Calculated properties

Compound  Symmetry  Theory  Remark  Energy of mixing from Cs2Sn2Cl5I and Cs2Sn2Br5I in the Amm2 structure [meV/atom]
ordered CsSnBr2Cl0.5I0.5  Amm2  SevenNet-l3i5 (machine-learned potential)  doubtful: the cell and its end members may not have kept one structure  -1.179